Calculated properties

GGA-PBEsol predicts that the band of the O-C stretch of CH3 bonded to O (the 2nd highest in wavenumber of 3 such; one mode per cell) at the reacting site before the step O-Hf(OMe)3* → O-HfH(OMe)2* + H2C=O (earlier: Hf(OMe)4 monomer binds at O-H and loses OMe as MeOH) on α-cristobalite SiO2(101) with 4.9 single silanols per nm² (1.6 nm² cell) (remark: not checked against measurements) has an out-of-plane IR intensity per cell of 8.7 km/mol.